{"compound": "GaN(10-10) (clean surface)", "system": "etch step CHF3(g) → CF2 (near the surface, with no covalent bond to it) + F (on 1 Ga) + H (on 1 N) (CHF3 breaking its C-F bond), 0.99 nm² slab model", "method": "r2SCAN+rVV10", "remark": "charges from the smooth valence density", "total Bader charge of the atoms that came from the gas (at the transition state) [e]": -0.16, "total Bader charge of the atoms that came from the gas (with the products adsorbed) [e]": -0.24}
{"compound": "gaseous RhF4", "system": "name: rhodium tetrafluoride", "method": "PBE0-D3(BJ)//ωB97X-D3(BJ)", "remark": "not checked against measurements", "vertical ionization energy [eV]": 12.76, "vertical electron affinity [eV]": 4.46, "adiabatic electron affinity [eV]": 4.77, "anion vertical detachment energy [eV]": 5.09}
{"compound": "gas-phase reaction Ga(hfac)3 → Ga(hfac)2 + hfac", "system": "hfac: hexafluoroacetylacetonato", "method": "a collision-limit estimate on PBE0-D3(BJ)", "remark": "not checked against measurements", "log10 of an upper bound on the high-pressure rate constant in s⁻¹ (200 °C)": -19.7, "log10 of an upper bound on the high-pressure rate constant in s⁻¹ (300 °C)": -12.4, "log10 of an upper bound on the high-pressure rate constant in s⁻¹ (400 °C)": -7.4}
{"compound": "extra K atom in amorphous SiO2 with one OH group per six Si", "system": "charge: +1, configurational average over supercells", "method": "DFT (r2SCAN)", "remark": "the glass is a bond-switching model", "Bader charge of K (at the transition state of migration) [e]": 0.90, "net spin moment (at the transition state of migration) [μB]": 0, "distance from K to its nearest atom (at the transition state of migration) [Å]": 2.48, "strain energy of the glass (at the transition state of migration) [eV]": 0.54}
{"compound": "H-terminated Si0.5Ge0.5(100)-(2×1) (one H per dimer atom)", "system": "reaction PH3 → PH2* + H* (opening one of the surface's Si-Ge bonds), 10 Pa gas pressure, 1.22 nm² cell", "method": "transition-state theory on ωB97M-V//r2SCAN+rVV10", "remark": "r2SCAN+rVV10 missed its lab check on sticking probabilities; one random arrangement of the alloy", "Arrhenius activation energy of the reaction from the adsorbed state (250 °C) [eV]": 1.86, "log10 of the rate constant of the reaction from the adsorbed state in s⁻¹ (250 °C)": -6.8, "log10 of the reverse rate constant in s⁻¹ (250 °C)": -5.9, "log10 of the forward rate per site in s⁻¹, ignoring the reverse reaction (250 °C)": -14.6}
{"compound": "Au self-diffusion along the Σ11 (113)[1-10] symmetric tilt grain boundary in fcc Au", "method": "DFT-PBEsol", "remark": "the same calculation in r2SCAN missed its lab check", "migration barrier of the Au vacancy (along [1-10]) [eV]": 0.20, "migration barrier of the Au vacancy (along [33-2]) [eV]": 0.58}
{"compound": "w-AlN", "system": "Bi atom occupying an Al lattice site, charge state +2, free-carrier scattering neglected, directionally averaged", "method": "HSE06 (partly with r2SCAN force constants) + T-matrix and Boltzmann transport", "remark": "the same calculation in r2SCAN missed its lab check on dopants that give free carriers; the defect's scattering is probably a little low; from a small supercell, whose images affect the defect strongly", "lattice thermal conductivity at 300 K (1e17 defects/cm³) [W/(m K)]": 336, "lattice thermal conductivity at 300 K (1e18 defects/cm³) [W/(m K)]": 311, "lattice thermal conductivity at 300 K (1e19 defects/cm³) [W/(m K)]": 237, "lattice thermal conductivity at 300 K (1e20 defects/cm³) [W/(m K)]": 105, "lattice thermal conductivity at 300 K (1e21 defects/cm³) [W/(m K)]": 25.3}
{"compound": "Ni(CH2CHCH2)2(a) → Ni(CH2CHCH2)(a) + CH2CHCH2(a) on the nickel (111) surface", "method": "rev-vdW-DF2", "remark": "this method puts whole depositions too far uphill", "reaction energy (each species adsorbed separately) [eV]": -0.16}
{"compound": "w-GaN:Sb with Sb at 33.3% of cation sites", "system": "zero external stress, random alloy modelled by one Ga32Sb16N48 SQS, no domain walls", "method": "r2SCAN+rVV10", "remark": "this method missed its lab check; functionals disagree widely", "piezoelectric constant d33 [pm/V]": -12.1, "piezoelectric constant d33,f of a clamped film (along c) [pm/V]": -10.82}
{"compound": "unsupported 8-cation-layer (110) slab cleaved from ferroelectric o-HfO2 (Pca21)", "system": "c as the polar axis, biaxial strain of +1.5%, no adsorbates", "method": "HSE06 on r2SCAN+rVV10 geometries", "remark": "not checked against measurements; the k-mesh can miss a band edge", "ionisation energy (mean of both faces) [eV]": 6.68, "electron affinity (mean of both faces) [eV]": 1.48, "theoretical band gap (counting any surface states) [eV]": 5.21}
{"compound": "Si(001)-2×1 with adsorbed H on all spectator sites", "system": "band of the scissor of SiH2 bonded to Ge and Si (one mode per cell) at the reacting site after the step Si2H6(g) → Si2H5* + H* (at the two atoms of one dimer (bare Si and bare Ge)), A_cell = 2.4 nm²", "method": "rev-vdW-DF2", "remark": "not checked against measurements; the product may have lower forms", "infrared intensity (per cell, field normal to the surface) [km/mol]": 11}
{"compound": "Al3Sc", "space_group": "#221", "system": "off-center substitutional Rh at the Sc site", "method": "RPBE + defect scattering theory", "remark": "not checked against measurements", "residual resistivity in the dilute limit [μΩ cm per at.%]": 26.8}
{"compound": "the gas-phase dissociation SnFI3⁻ → SnI3⁻ + F", "method": "ωB97M-V//ωB97X-D3(BJ)", "remark": "not checked against measurements", "dissociation energy at 0 K [eV]": 3.30}
{"compound": "non-crystalline HfO2 layer over a non-crystalline SiO2 underlayer", "system": "O atom (bonded to 3 Hf at 2.00 to 2.20 Å; 3.5 Å from the defect's centre; 4.3 Å into the amorphous HfO2 from the interface) at interstitial H (charge -1; 3.0 Å into the amorphous HfO2 from the interface) in a stack", "method": "r2SCAN ΔSCF on HSE06 geometries", "remark": "atoms' shifts narrowly missed their lab check; one small model of the interface", "core-level O 1s binding-energy shift (relative to the mean line inside the amorphous HfO2 without the defect) [eV]": -0.61}
{"compound": "a-InGaZnO4", "system": "Ga atom (neighbours O at 1.83, 1.86, 1.86 and 1.88 Å; nearest metal Zn at 3.08 Å; 4.58 Å from the defect) at an O vacancy (charge +1; the missing O was bonded to 1 In and 3 Zn; nearest metals Zn at 1.9 Å, Zn at 2.1 Å, In at 2.1 Å, Zn at 2.5 Å and Ga at 3.3 Å)", "method": "DFT (r2SCAN)", "remark": "not checked against measurements; a learned potential made the glass; it may ionize in a larger cell; this method's Ga and In couplings were 30 to 70% too small in two measured radicals; the isotropic part lacks core polarization; this form is never the stable one in HSE06", "isotropic ⁶⁹Ga hyperfine coupling [MHz]": 148, "principal ⁶⁹Ga hyperfine value (smallest in size) [MHz]": 144, "principal ⁶⁹Ga hyperfine value (middle in size) [MHz]": 145, "principal ⁶⁹Ga hyperfine value (largest in size) [MHz]": 155}
{"compound": "layered hexagonal (held flat) AlN with Ca on 25% of the cation sites and Hf on 25% of the cation sites", "system": "stress-free, one quasi-random Al24Ca12Hf12N48 cell", "method": "DFT (LDA)", "remark": "not checked against measurements", "energy relative to the wurtzite phase [meV per formula unit]": 59.6}
{"compound": "bare Cu(100) substrate", "system": "ordered monolayer of the phosphonic acid C12H11O3P (R-PO(OH)2 → RPO3H* + ½ H2, R = biphenyl-4-yl), surface density 5.26 molecules per nm², 2 in each cell", "method": "BEEF-vdW on rev-vdW-DF2 geometries", "remark": "not checked against measurements; a proton has passed between the heads, so the equation gives their average form", "reaction energy per molecule (from the uncoated surface and the gas, negative if favourable) [eV]": -0.96}
{"compound": "the gas-phase dissociation Ir(PF3)4 → Ir(PF3)3 + PF3", "method": "B2GP-PLYP-D3(BJ)//ωB97X-D3(BJ)", "remark": "not checked against measurements", "bond dissociation energy at 0 K [eV]": 1.89}
{"compound": "Zr4Al3", "space_group": "#191", "method": "rev-vdW-DF2", "shortest Al-Al distance [Å]": 2.712, "shortest Al-Zr distance [Å]": 3.051, "shortest Zr-Zr distance [Å]": 2.576}
{"compound": "a-InGaZnO (In:Ga:Zn = 1:3:2)", "system": "Ga atom (bonded to 5 O at 1.85 to 2.10 Å), quenched sample no. 4, free of defects", "method": "DFT (r2SCAN)", "remark": "such values missed their lab check; a learned potential made the glass", "quadrupole coupling C_Q of ⁷¹Ga [MHz]": -16.9, "field-gradient asymmetry η": 0.35}
{"compound": "In-Ga-O in the amorphous phase (In:Ga at. ratio 1:2)", "system": "O atom (neighbours Ga at 1.81 Å (which has 4 O), In at 2.10 Å (6 O), In at 2.11 Å (6 O); 3.83 Å from the defect) at an O vacancy (charge +2; the missing O was bonded to 1 In and 2 Ga; nearest metals Ga at 1.8 Å, Ga at 2.2 Å, In at 2.7 Å, Ga at 3.5 Å and Ga at 3.5 Å)", "method": "DFT (r2SCAN)", "remark": "not checked against measurements; a learned potential made the glass; includes a lasting rearrangement of the glass; without the cell's charged background, about 0.2 eV higher per unit of positive charge; with the core hole its sign may differ", "initial-state O 1s binding-energy shift (relative to its element's mean in the defect-free film) [eV]": -0.54, "initial-state O 1s binding-energy shift (relative to the same atom without the defect) [eV]": -0.94}
{"compound": "aqueous half-reaction [WO(OH)3(H2O)2] + H⁺ + e⁻ ⇌ [W(OH)4(H2O)2]", "method": "PBE0-D3(BJ)/SMD//B3LYP-D4 with no outer waters", "remark": "the same calculation in ωB97M-V/SMD missed its lab check; the method's mean absolute error on like measurements is 0.38 V", "standard reduction potential vs SHE [V]": -0.91}
{"compound": "the coincidence interface of Cu(111) with Ta-terminated rock-salt TaN(111)", "system": "matched at 13:9 surface cells, rotated by 13.9°, TaN strained by -2.3% and -2.3%", "method": "DFT (r2SCAN)", "remark": "this method missed its lab check; an idealized interface; the partner has distorted", "work of adhesion [J/m²]": 4.08}
{"compound": "the gas-phase dissociation CH2NH2 → NH2CH + H", "system": "parent molecule: aminomethyl radical", "method": "B2GP-PLYP-D3(BJ)//ωB97X-D3(BJ)", "remark": "not checked against measurements", "bond dissociation energy at 0 K [eV]": 3.14}
{"compound": "OH⁻-mediated Si–N bond breaking in the Si(NH2)2(OH)-NHSiH3 cluster model of silicon nitride in water", "system": "explicit solvation by 3 further H2O, 1 mol dm⁻³ etchant, by an associative mechanism", "method": "ωB97M-V/SMD//B3LYP-D4", "remark": "this method missed its lab check", "Gibbs energy of the reactant complex relative to the separated reactants (25 °C) [kJ/mol]": -3.2, "Gibbs energy of the first transition state relative to the separated reactants (Si-O forms, 25 °C) [kJ/mol]": 52.5, "Gibbs energy of the first intermediate relative to the separated reactants (adduct, 25 °C) [kJ/mol]": 21.7, "Gibbs energy of the second transition state relative to the separated reactants (H transfer, 25 °C) [kJ/mol]": 55.9, "Gibbs energy of the second intermediate relative to the separated reactants (adduct, 25 °C) [kJ/mol]": 53.7, "Gibbs energy of the product complex relative to the separated reactants (25 °C) [kJ/mol]": -21.6}
{"compound": "hexafluorobutadiene adsorbed on fluorinated α-Al2O3(0001), with 15.3 bridging F per nm²", "system": "molecular adsorbate, areal density 0.73 nm⁻²", "method": "HSE06-D3//r2SCAN+rVV10", "remark": "not checked against measurements", "adsorption energy (negative if bound) [eV]": -0.34}
{"compound": "reaction IrF* + H* → Ir* + HF* on Ir(211)", "method": "r2SCAN+rVV10//rev-vdW-DF2", "remark": "this method puts whole depositions too far uphill", "reaction energy (each species adsorbed separately) [eV]": 1.39}
{"compound": "the gas-phase dissociative ionization e⁻ + MoF5Cl → MoF5 + Cl⁺ + 2 e⁻", "method": "ωB97M-V//ωB97X-D3(BJ)", "remark": "not checked against measurements", "thermochemical threshold energy at 0 K [eV]": 14.80}
{"compound": "adsorbate cyclo[C(CH2CH3)CH2CH2CH2CH] on a NiAl(110) slab with Al and Ni both in the terminating layer", "method": "detailed balance with unit sticking on rev-vdW-DF2", "remark": "this method missed its lab check on binding energies", "log10 of the desorption rate constant in s⁻¹ (200 °C)": 9.8, "log10 of the desorption rate constant in s⁻¹ (300 °C)": 11.0, "log10 of the desorption rate constant in s⁻¹ (400 °C)": 11.7}
{"compound": "H-covered 4H-SiC(000-1)", "system": "neutral P atom on C's site, 0.98 nm² cell", "method": "r2SCAN+rVV10", "change in the cell's outward dipole (with P in the top atomic layer, from the slab with P in the fifth atomic layer) [e Å]": -0.24, "change in the cell's outward dipole (with P in the top atomic layer, without that site's H, from the slab with P in the fifth atomic layer) [e Å]": -0.20}
{"compound": "gaseous GeH2Me", "system": "name: dihydrido(methyl)germanium", "method": "ωB97X-D3(BJ)", "zero-point energy [eV]": 1.379, "lowest harmonic wavenumber [cm-1]": 155, "highest harmonic wavenumber [cm-1]": 3172}
{"compound": "the reaction SiHI2* → SiI2* + H* on Co/Si-terminated CoSi(100)", "method": "rev-vdW-DF2", "Si-H distance in the transition state (breaking bond) [Å]": 2.20, "magnitude of the transition state's imaginary frequency (rigid slab) [cm-1]": 216, "net Bader charge on the adsorbate in the transition state [e]": -0.05, "zero-point correction to the forward barrier [eV]": -0.03}